Calculated properties

crystal	space group	theory	result
orthorhombic Ba5LaIn6	Immm, orthorhombic	r²SCAN	interband ε2 (3 eV) 6.1; interband ε2 (5 eV) 4.2
hexagonal Ni2Ga	P63/mmc, hexagonal	r²SCAN	interband ε2 (3 eV) 8.4; interband ε2 (5 eV) 8.7
tetragonal Ir2NbGa	P4/mmm, tetragonal	r²SCAN	interband ε2 (3 eV) 19; interband ε2 (5 eV) 12
monoclinic Ca2Ir2ZnIn3	Cm, monoclinic	r²SCAN	interband ε2 (0.5 eV) 57; interband ε2 (0.75 eV) 41; interband ε2 (1 eV) 27; interband ε2 (1.25 eV) 22; interband ε2 (1.5 eV) 17; interband ε2 (2 eV) 16
tetragonal HfIrPdGa	I-4m2, tetragonal	r²SCAN	interband ε2 (3 eV) 18; interband ε2 (5 eV) 13
tetragonal SrPd3P	P4mm, tetragonal	r²SCAN	interband ε2 (0.5 eV) 17; interband ε2 (0.75 eV) 13; interband ε2 (1 eV) 9.6; interband ε2 (1.25 eV) 17; interband ε2 (1.5 eV) 19; interband ε2 (2 eV) 17
La4SnAsTe2	P2/m	r2SCAN+rVV10	interband ε2 (3 eV) 8.1; interband ε2 (5 eV) 9.0
monoclinic ZrNiZn11	C2/m, monoclinic	r²SCAN	interband ε2 (0.5 eV) 78; interband ε2 (0.75 eV) 61; interband ε2 (1 eV) 41; interband ε2 (1.25 eV) 29; interband ε2 (1.5 eV) 20; interband ε2 (2 eV) 20
cubic CaLaCuGe	F-43m, cubic	r²SCAN	interband ε2 (3 eV) 9.7; interband ε2 (5 eV) 6.9
tetragonal CaRuGe3	I4mm, tetragonal	r²SCAN	interband ε2 (3 eV) 12; interband ε2 (5 eV) 10
tetragonal BaPt2Ga2	P4/nmm, tetragonal	r²SCAN	interband ε2 (0.5 eV) 72; interband ε2 (0.75 eV) 55; interband ε2 (1 eV) 33; interband ε2 (1.25 eV) 25; interband ε2 (1.5 eV) 20; interband ε2 (2 eV) 14
cubic YMn7O12	Im-3, cubic	r2SCAN+U	interband ε2 (3 eV) 1.9; interband ε2 (5 eV) 4.9
Ta6V7	R-3m	r²SCAN	interband ε2 (3 eV) 20; interband ε2 (5 eV) 13
cubic Mn2FeGa	Fm-3m, cubic	r²SCAN	interband ε2 (3 eV) 15; interband ε2 (5 eV) 7.4
tetragonal Zr12AuIn3	P4/mmm, tetragonal	r²SCAN	interband ε2 (0.5 eV) 68; interband ε2 (0.75 eV) 70; interband ε2 (1 eV) 53; interband ε2 (1.25 eV) 41; interband ε2 (1.5 eV) 31; interband ε2 (2 eV) 20
orthorhombic RhAgZn6	Pmm2, orthorhombic	r²SCAN	interband ε2 (0.5 eV) 73; interband ε2 (0.75 eV) 46; interband ε2 (1 eV) 29; interband ε2 (1.25 eV) 24; interband ε2 (1.5 eV) 22; interband ε2 (2 eV) 17